Within GGA-PBEsol, the band of the rock of CH2 bonded to C and Mo (one mode per cell) at the reacting site after the step O-MoCl4* + AlEt3 → O-MoEtCl3* + AlEt2Cl (earlier: MoCl5 binds at O-H and loses Cl as HCl) on α-cristobalite SiO2(101) with 4.9 single silanols per nm² (1.6 nm² cell) (remark: not checked against measurements; another conformer than in r2SCAN+rVV10; the product may have lower forms) is found to have an infrared intensity per cell for polarization perpendicular to the surface of 0.1 km/mol. Within r²SCAN+rVV10, the band of the antisymmetric deformation of CH3 bonded to Si (mixed with the antisymmetric deformation of CH3 bonded to Al and Si; 4 modes per cell) at the reacting site after the step SiMe3(NMe2) → SiMe3* + NMe2* on AlN(10-10), clean surface (cell area 0.9 nm²) (remark: not checked against measurements; the product may have lower forms) is found to have an infrared intensity per cell for polarization perpendicular to the surface of 2.0 km/mol. The band of the bend of CH bonded to two C (the 3rd highest in wavenumber of 9 such; 2 modes per cell) at the reacting site after the step N-H* + SiPh(OMe)3 → N-SiPh(OMe)2* + MeOH on β-Si3N4(0001) with 6.0 NH2 and 6.0 NH per nm² (1.5 nm² cell) was studied in rev-vdW-DF2 (remark: not checked against measurements; the product may have lower forms), where its infrared intensity per cell for polarization perpendicular to the surface equals 0.9 km/mol. The band of the antisymmetric C-H stretch of CH3 bonded to C (4 modes per cell) at the reacting site after the step ZnEt* → Zn* + Et* (earlier: ZnEt2 dissociates at its bond to Et) on bare ruthenium (0001) substrate (cell area 1.0 nm²) was studied in GGA-PBEsol (remark: not checked against measurements; the product may have lower forms), where its infrared intensity per cell for polarization perpendicular to the surface equals 5.5 km/mol. The band of the bend of SiH bonded to three Si (4 modes per cell) at the reacting site after the step SiH2Cl2(g) → SiH2Cl* + Cl* (at two bonded surface atoms (bare Si and bare Ge)) on otherwise H-covered Si(110) (1.3 nm² cell) was studied in r²SCAN+rVV10 (remark: not checked against measurements; the product may have lower forms), where its infrared intensity per cell for polarization perpendicular to the surface equals 1.5 km/mol. Within r²SCAN+rVV10, the band of the O-H stretch of hydrogen-bonded OH bonded to Ga (one mode per cell) at the reacting site after the step O-SnMe3* + H2O → O-SnMe2(OH)* + CH4 (earlier: SnMe4 binds at O-H and loses Me as CH4) on amorphous InGaZnO4 with 6.9 OH per nm² (1.2 nm² cell) (remark: not checked against measurements; one small patch, and a learned potential made the glass; the product may have lower forms) is found to have an infrared intensity per cell for polarization perpendicular to the surface of 45 km/mol. Within GGA-PBEsol, the band of the symmetric C-H stretch of CH3 bonded to C (one mode per cell) at the reacting site after the step EtSH → SEt* + H* (EtSH dissociates at a bond to H) on bare Cu(111) (0.9 nm² cell) (remark: not checked against measurements; the product may have lower forms) is found to have an infrared intensity per cell for polarization perpendicular to the surface of 0.3 km/mol. The band of the O-H stretch of weakly hydrogen-bonded OH bonded to two Al (2 modes per cell) at the reacting site after the step O-H* + HfCl4 → O-HfCl3* + HCl on hydroxylated alpha-Al2O3 (0001) carrying 15.3 × 10¹⁴ bridging OH/cm² (cell area 1.4 nm²) was studied in r²SCAN+rVV10 (remark: not checked against measurements; the product may have lower forms), where its infrared intensity per cell for polarization perpendicular to the surface equals 180 km/mol. The band of the Hf-F stretch of F bonded to two Hf (mixed with the antisymmetric Hf-F stretch of F bonded to three Hf; the higher in wavenumber of 2 such; 9 modes per cell) on fluorinated monoclinic HfO2(-111), with 18.3 F per nm² (cell area 1.3 nm²) was studied in r²SCAN+rVV10 (remark: not checked against measurements), where its infrared intensity per cell for polarization perpendicular to the surface equals 58 km/mol. Within r²SCAN+rVV10, the band of the symmetric C-H stretch of CH2 bonded to C and S (one mode per cell) at the reacting site after the step EtSH → SEt* + H* (EtSH dissociates at a bond to H) on bare cobalt (0001) substrate (cell area 0.8 nm²) (remark: not checked against measurements; the product may have lower forms) is found to have an infrared intensity per cell for polarization perpendicular to the surface of 2.0 km/mol. The band of the rock of CH2 bonded to C and Ir (mixed with the skeletal bend at C bonded to three C and Ru; one mode per cell) at the reacting site after the step Ru(EtCp)2 → C14H17Ru* + H* (Ru(EtCp)2 dissociates at a C-H bond of an ethyl's CH3) on Ir(111) covered by a quarter monolayer of fcc-hollow O in a (2×2) structure (cell area 1.0 nm²) was studied in GGA-PBEsol (remark: not checked against measurements; the product may have lower forms), where its infrared intensity per cell for polarization perpendicular to the surface equals 0.0 km/mol. Within GGA-PBEsol, the band of the antisymmetric Si-C stretch of CH3 bonded to Si (mixed with the rock of CH3 bonded to Si; one mode per cell) at the reacting site after the step O-H* + SiMe3(NMe2) → O-SiMe3* + HNMe2 on Ge(100)-(2×1), with one OH and one H on each dimer, and every OH on the same side of the row (1.3 nm² cell) (remark: not checked against measurements; the product may have lower forms) is found to have an infrared intensity per cell for polarization perpendicular to the surface of 0.1 km/mol. The band of the symmetric Mo-Si stretch of SiH bonded to four Mo (one mode per cell) at the reacting site after the step SiH3* → SiH2* + H* (earlier: SiH4 dissociates at its bond to H) on bare molybdenum (110) substrate (cell area 1.1 nm²) was studied in rev-vdW-DF2 (remark: not checked against measurements; the product may have lower forms), where its infrared intensity per cell for polarization perpendicular to the surface equals 1.4 km/mol.